tetragonal PdTeI (P4_2/mmc, tetragonal)
functional: r²SCAN+rVV10
PDOS(E_F) of palladium 4d orbitals per eV per atom of Pd: 0.25
PDOS(E_F) of tellurium 5s orbitals per eV per atom of Te: 0.013
PDOS(E_F) of tellurium 5p orbitals per eV per atom of Te: 0.48
PDOS(E_F) of iodine 5p orbitals per eV per atom of I: 0.15

B31 MnP
functional: r²SCAN
PDOS(E_F) of manganese 3d orbitals per eV per atom of Mn: 0.74
PDOS(E_F) of phosphorus 3p orbitals per eV per atom of P: 0.13

tetragonal Hf3Pd2Zn (P4mm, tetragonal)
functional: r²SCAN
PDOS(E_F) of hafnium 5d orbitals per eV per atom of Hf: 0.67
PDOS(E_F) of palladium 4d orbitals per eV per atom of Pd: 0.22
PDOS(E_F) of zinc 3d orbitals per eV per atom of Zn: 0.009

orthorhombic SrPd2Ag10 (Fmmm, orthorhombic)
functional: r²SCAN
PDOS(E_F) of strontium 4d orbitals per eV per atom of Sr: 0.43
PDOS(E_F) of palladium 4d orbitals per eV per atom of Pd: 0.27
PDOS(E_F) of silver 4d orbitals per eV per atom of Ag: 0.043

orthorhombic FeRu4Ir3 (Pmn2_1, orthorhombic)
functional: r²SCAN
PDOS(E_F) of iron 3d orbitals per eV per atom of Fe: 0.61
PDOS(E_F) of ruthenium 4d orbitals per eV per atom of Ru: 0.79
PDOS(E_F) of iridium 5d orbitals per eV per atom of Ir: 0.63

Mg7Bi (P-6m2)
functional: r²SCAN
PDOS(E_F) of bismuth 6s orbitals per eV per atom of Bi: 0.013
PDOS(E_F) of bismuth 6p orbitals per eV per atom of Bi: 0.30

La2Zn4InAl3 (P-4m2)
functional: r²SCAN
PDOS(E_F) of lanthanum 5d orbitals per eV per atom of La: 0.61
PDOS(E_F) of lanthanum 4f orbitals per eV per atom of La: 0.072
PDOS(E_F) of zinc 3d orbitals per eV per atom of Zn: 0.010
PDOS(E_F) of indium 5s orbitals per eV per atom of In: 0.027
PDOS(E_F) of indium 5p orbitals per eV per atom of In: 0.23
PDOS(E_F) of aluminum 3p orbitals per eV per atom of Al: 0.27

tetragonal La5Pd2Bi (I4/mcm, tetragonal)
functional: r²SCAN
PDOS(E_F) of lanthanum 5d orbitals per eV per atom of La: 1.05
PDOS(E_F) of lanthanum 4f orbitals per eV per atom of La: 0.12
PDOS(E_F) of palladium 4d orbitals per eV per atom of Pd: 0.14
PDOS(E_F) of bismuth 6s orbitals per eV per atom of Bi: 0.033
PDOS(E_F) of bismuth 6p orbitals per eV per atom of Bi: 0.17

trigonal ScRh3Zn2 (P-3m1, trigonal)
functional: r²SCAN
PDOS(E_F) of scandium 3d orbitals per eV per atom of Sc: 0.20
PDOS(E_F) of rhodium 4d orbitals per eV per atom of Rh: 0.58
PDOS(E_F) of zinc 3d orbitals per eV per atom of Zn: 0.017

monoclinic PtZn8Ga2 (C2/m, monoclinic)
functional: r²SCAN
PDOS(E_F) of platinum 5d orbitals per eV per atom of Pt: 0.15
PDOS(E_F) of zinc 3d orbitals per eV per atom of Zn: 0.007
PDOS(E_F) of gallium 4s orbitals per eV per atom of Ga: 0.060
PDOS(E_F) of gallium 4p orbitals per eV per atom of Ga: 0.35

orthorhombic CaLa4Ir2 (Ima2, orthorhombic)
functional: r²SCAN
PDOS(E_F) of calcium 3d orbitals per eV per atom of Ca: 0.47
PDOS(E_F) of lanthanum 5d orbitals per eV per atom of La: 0.99
PDOS(E_F) of lanthanum 4f orbitals per eV per atom of La: 0.092
PDOS(E_F) of iridium 5d orbitals per eV per atom of Ir: 0.19

tetragonal EuYTl2 (P4/mmm, tetragonal)
functional: r²SCAN
PDOS(E_F) of europium 5d orbitals per eV per atom of Eu: 0.56
PDOS(E_F) of europium 4f orbitals per eV per atom of Eu: 0.24
PDOS(E_F) of yttrium 4d orbitals per eV per atom of Y: 0.74
PDOS(E_F) of thallium 6s orbitals per eV per atom of Tl: 0.045
PDOS(E_F) of thallium 6p orbitals per eV per atom of Tl: 0.38

Ti2MoFe (P4/mmm)
functional: r²SCAN
PDOS(E_F) of titanium 3d orbitals per eV per atom of Ti: 0.75
PDOS(E_F) of molybdenum 4d orbitals per eV per atom of Mo: 1.00
PDOS(E_F) of iron 3d orbitals per eV per atom of Fe: 1.12

orthorhombic CaZn3Si (Imma, orthorhombic)
functional: r²SCAN
PDOS(E_F) of calcium 3d orbitals per eV per atom of Ca: 0.38
PDOS(E_F) of zinc 3d orbitals per eV per atom of Zn: 0.008
PDOS(E_F) of silicon 3p orbitals per eV per atom of Si: 0.23

Heusler Pd2MnSb (Fm-3m)
functional: r²SCAN
PDOS(E_F) of palladium 4d orbitals per eV per atom of Pd: 0.21
PDOS(E_F) of manganese 3d orbitals per eV per atom of Mn: 0.21
PDOS(E_F) of antimony 5s orbitals per eV per atom of Sb: 0.058
PDOS(E_F) of antimony 5p orbitals per eV per atom of Sb: 0.44

tetragonal FeCo2InC (P4/mmm, tetragonal)
functional: r²SCAN
PDOS(E_F) of iron 3d orbitals per eV per atom of Fe: 0.80
PDOS(E_F) of cobalt 3d orbitals per eV per atom of Co: 0.80
PDOS(E_F) of indium 5s orbitals per eV per atom of In: 0.066
PDOS(E_F) of indium 5p orbitals per eV per atom of In: 0.13
PDOS(E_F) of carbon 2p orbitals per eV per atom of C: 0.22